When Be2Ge2P3Sb (C2) is calculated with r²SCAN-L, the computed energy gap is 0.60 eV.
We ran HISS on the (100) intermetallic Sc₂Zn surface (I4/mmm) (9.8 Å thick) and found that its computed energy gap is 0.00 eV.